{"compound": "Pb₃STe₂", "space_group": "I4/mmm", "system": "-1.2% uniaxial strain along [001]", "method": "GGA-PBEsol", "a [angstrom]": 4.455, "lattice constant c [angstrom]": 18.53, "crystal density [g cm⁻³]": 8.207, "⟨dNN⟩ [angstrom]": 3.019, "min. Te–1NN distance [angstrom]": 3.150, "d_max from Te to its first coordination shell [angstrom]": 3.229}
{"compound": "AlGa₃P₄", "space_group": "Amm2", "system": "at 6 GPa", "method": "GGA-PBEsol", "a [angstrom]": 3.774, "b-axis length [angstrom]": 7.546, "lattice constant c [angstrom]": 10.66, "crystal density [g cm⁻³]": 3.938, "⟨dNN⟩ [angstrom]": 2.309, "min. P–1NN distance [angstrom]": 2.308}
{"compound": "MoPb₂", "space_group": "P6₄22", "system": "-2.25% uniaxial strain along [1-100]", "method": "GGA-PBEsol", "a [angstrom]": 5.351, "lattice constant c [angstrom]": 7.593, "crystal density [g cm⁻³]": 13.30, "⟨dNN⟩ [angstrom]": 2.959, "min. Pb–1NN distance [angstrom]": 2.956, "d_max from Pb to its first coordination shell [angstrom]": 3.792}
{"compound": "C₈Si₇Sn", "space_group": "P3m1", "system": "-1.2% biaxial strain in the (0001) plane", "method": "r²SCAN", "a [angstrom]": 3.101, "lattice constant c [angstrom]": 20.69, "crystal density [g cm⁻³]": 3.965, "⟨dNN⟩ [angstrom]": 1.891, "min. C–1NN distance [angstrom]": 1.835, "d_max from C to its first coordination shell [angstrom]": 2.032}
{"compound": "zinc metastannate (ZnSnO₃)", "space_group": "C2/m", "method": "GGA-PBEsol", "a [angstrom]": 12.21, "b-axis length [angstrom]": 3.225, "lattice constant c [angstrom]": 6.804, "crystal density [g cm⁻³]": 6.030, "⟨dNN⟩ [angstrom]": 1.974, "cell angle beta (conventional cell) [deg]": 107.5}
{"compound": "Al₈Ni₂PtRu", "space_group": "C2", "method": "GGA-PBE", "a [angstrom]": 7.857, "b-axis length [angstrom]": 5.979, "lattice constant c [angstrom]": 7.867, "crystal density [g cm⁻³]": 5.706, "⟨dNN⟩ [angstrom]": 2.532, "cell angle beta (conventional cell) [deg]": 97.59}
{"compound": "Fe₂KO₄Rb₂", "space_group": "Cmcm", "method": "PBE+U", "a [angstrom]": 6.377, "b-axis length [angstrom]": 9.900, "lattice constant c [angstrom]": 11.25}
{"compound": "silver copper sulfide (AgCuS)", "space_group": "Pnma", "method": "GGA-PBEsol", "a [angstrom]": 7.897, "b-axis length [angstrom]": 3.952, "lattice constant c [angstrom]": 6.533, "crystal density [g cm⁻³]": 6.629, "⟨dNN⟩ [angstrom]": 2.307, "measured": "AgCuS (stromeyerite, Cmcm): density = 6.26 g/cm³"}
{"compound": "Al₁₂CoHo₄", "space_group": "Im3̄m", "method": "GGA-PBE", "a [angstrom]": 8.560}
{"compound": "Hf₂O₈VZr", "space_group": "Cmmm", "system": "-1.2% biaxial strain in the (001) plane", "method": "r²SCAN", "a [angstrom]": 6.607, "b-axis length [angstrom]": 6.646, "lattice constant c [angstrom]": 6.386, "crystal density [g cm⁻³]": 7.427, "⟨dNN⟩ [angstrom]": 1.989, "min. Zr–1NN distance [angstrom]": 2.045}
{"compound": "AsAuIIn", "space_group": "P3m1", "method": "PBE+D3(BJ)", "a [angstrom]": 4.246, "lattice constant c [angstrom]": 7.502, "crystal density [g cm⁻³]": 7.283, "⟨dNN⟩ [angstrom]": 2.724}
{"compound": "CoAg3", "space_group": "P-6m2", "system": "+1% biaxial strain in the (0001) plane", "method": "GGA-PBE", "a [angstrom]": 2.853, "lattice constant c [angstrom]": 9.301, "crystal density [g cm⁻³]": 9.688, "⟨dNN⟩ [angstrom]": 2.769, "min. Ag–1NN distance [angstrom]": 2.740, "d_max from Ag to its first coordination shell [angstrom]": 2.961}
{"compound": "HgSTeZn", "space_group": "P3m1", "method": "r²SCAN", "a [angstrom]": 4.194, "lattice constant c [angstrom]": 7.118, "crystal density [g cm⁻³]": 6.519, "⟨dNN⟩ [angstrom]": 2.539}
{"compound": "Co₂IrRu", "space_group": "C2/m", "system": "-0.8% uniaxial strain along [010]", "method": "GGA-PBE", "a [angstrom]": 8.509, "b-axis length [angstrom]": 2.617, "lattice constant c [angstrom]": 4.588, "crystal density [g cm⁻³]": 13.58, "⟨dNN⟩ [angstrom]": 2.581, "min. Co–1NN distance [angstrom]": 2.577}
{"compound": "Si₄W₃Zr", "space_group": "Pmm2", "system": "-0.5% uniaxial strain along [010]", "method": "GGA-PBEsol", "a [angstrom]": 3.101, "b-axis length [angstrom]": 7.621, "lattice constant c [angstrom]": 5.190, "crystal density [g cm⁻³]": 10.22, "⟨dNN⟩ [angstrom]": 2.544, "min. W–1NN distance [angstrom]": 2.487}
{"compound": "CGa₂S", "space_group": "R3m", "system": "-2% uniaxial strain along [0001]", "method": "GGA-PBEsol", "a [angstrom]": 3.515, "lattice constant c [angstrom]": 17.99, "crystal density [g cm⁻³]": 4.750, "⟨dNN⟩ [angstrom]": 2.079, "min. C–1NN distance [angstrom]": 1.958, "d_max from C to its first coordination shell [angstrom]": 2.057}